In2GaAlAs4 (Pm) by DFT-PBEsol -> calculated density 5.130 g/cm³, average distance from each atom to its closest neighbor 2.498 Å, lattice constant a 6.819 Å, b 4.139 Å, c-axis lattice parameter 7.181 Å, cell angle beta (conventional cell) 90.02 degrees
Cr1 Ge2 Mo1 Te6, 2D slab, biaxial in-plane strain ε = -1% by DFT (LDA) -> electronic density of states near the Fermi level (within about 0.2 eV) 0.398 states/eV per atom, spin polarization near EF 24.31 %, maximum site-projected spin moment 2.882 Bohr magnetons
Fe1 Hf2 K1 O6 (Amm2, no. 38) by DFT-r2SCAN (remark: not the ground state) -> harmonic average of the effective mass of holes over crystal directions 1.832 m_0, maximum site-projected spin moment 3.682 Bohr magnetons
In1 N2 Sc1 (Pna21, no. 33), uniaxially strained by -1.2% along [100] by PET-OMAD-S (machine-learned potential) -> cell volume per atom 14.7 Å³ per atom
Co2PtNi (Cmmm) by EAM (force field) -> lowest optical phonon frequency at Γ (imaginary shown as negative) 98.88 1/cm
Al1 Ga1 O6 Sc2 (Cm, no. 8) by DFT-PBE -> enthalpy of formation -2.85 eV/atom
C1 Si7 (P3m1, no. 156) by DFT-PBEsol -> cell volume per atom 17.6 Å³ per atom
Sc2InN3 (Immm) by DFT (LDA) -> lowest optical phonon frequency at Γ (imaginary shown as negative) 140.9 1/cm